Formula & Symmetry & Theory & Remark & Result \\
\hline
Pb$_{2}$Zn$_{2}$S$_{3}$Te & Pm & GGA-PBEsol & - & reciprocal of the direction-averaged inverse hole effective mass 0.790 m0; Hill-averaged shear modulus G$_{H}$ 13.55 GPa; Young's modulus E in the Hill approximation 37.04 GPa; polycrystalline Poisson's ratio ν (Hill average) 0.367; polycrystalline longitudinal sound velocity 3.218 km/s \\
Mg3Ta2O8 & R-3m & r2SCAN+rVV10 & doubtful & reciprocal of the direction-averaged inverse hole effective mass 2.414 m0 \\
MgCd3Zn3Te7 & R3m & r²SCAN & - & reciprocal of the direction-averaged inverse hole effective mass 0.279 m0 \\
ordered Ga$_{0.2}$Al$_{0.8}$Sb & I$\bar{4}$ & GGA-PBEsol & - & reciprocal of the direction-averaged inverse hole effective mass 0.149 m0; Hill-averaged shear modulus G$_{H}$ 29.41 GPa; Young's modulus E in the Hill approximation 74.54 GPa; C11 86.85 GPa; C12 33.65 GPa \\
In2Ga3BP6 & Pmm2 & optB88-vdW & - & reciprocal of the direction-averaged inverse hole effective mass 0.185 m0 \\
MgBi$_{2}$S$_{6}$ & C2/m & GGA-PBEsol & - & reciprocal of the direction-averaged inverse hole effective mass 1.254 m0 \\
K2Li2TiTe4 & C222 & rev-vdW-DF2 & - & reciprocal of the direction-averaged inverse hole effective mass 0.583 m0 \\
CsKS & P4$_{2}$/mmc & mBJ & - & reciprocal of the direction-averaged inverse hole effective mass 2.646 m0 \\
KSeO$_{2}$Br & P2$_{1}$/m & r²SCAN & doubtful & reciprocal of the direction-averaged inverse hole effective mass 0.630 m0 \\
In$_{3}$Ga$_{4}$P$_{6}$As & R3m & DFT-LDA & - & reciprocal of the direction-averaged inverse hole effective mass 0.124 m0 \\
AgLi$_{4}$NBr$_{2}$ & R$\bar{3}$m & PBEsol+D3(BJ) & - & reciprocal of the direction-averaged inverse hole effective mass 0.906 m0 \\
Sc$_{4}$GaAs$_{5}$ & Imm2 & GGA-PBEsol & - & reciprocal of the direction-averaged inverse hole effective mass 1.155 m0; Hill-averaged shear modulus G$_{H}$ 7.14 GPa; Young's modulus E in the Hill approximation 20.60 GPa; polycrystalline Poisson's ratio ν (Hill average) 0.442; polycrystalline longitudinal sound velocity 4.209 km/s \\
HgAsOSe & C2 & GGA-PBEsol & - & reciprocal of the direction-averaged inverse hole effective mass 0.821 m0 \\
TiSi$_{3}$C$_{4}$ & P$\bar{4}$m2 & GGA-PBEsol & - & reciprocal of the direction-averaged inverse hole effective mass 0.655 m0; Hill-averaged shear modulus G$_{H}$ 94.48 GPa; Young's modulus E in the Hill approximation 245.7 GPa; C11 430.3 GPa; C12 43.21 GPa \\
FrCs$_{4}$HBr$_{4}$ & I4/m & r²SCAN & doubtful & reciprocal of the direction-averaged inverse hole effective mass 2.774 m0 \\
MgCd$_{3}$HgSeTe$_{4}$ & Cm & GGA-PBEsol & - & reciprocal of the direction-averaged inverse hole effective mass 0.143 m0; maximum zone-centre vibrational frequency of the computational cell 253.7 cm^-1; ΔE$_{mix}$ vs. Imm2 Cd$_{4}$HgSeTe$_{4}$ and Imm2 Mg$_{4}$HgSeTe$_{4}$ 5.907 meV per atom \\